DFT results

NbMo5, (100) film, about 8 Å thick ({111} on the underlying cubic axes), with Re for the outermost Mo | DFT-PBE | work function φ: 4.41 eV
PbAg (110) in Pm-3m, slab thickness = 7.8 Å | DFT-PBEsol (remark: doubtful: it includes the strain energy of another functional's geometry) | surface energy: 0.57 J/m²
Al5P2As3 in R3m | HSEsol | theoretical VBM–CBM gap: 1.95 eV
rock-salt AlAs | DFT (LDA) | near-Fermi-level density of states (DOS, window half-width ≈ 0.4 eV): 0.360 states/eV per atom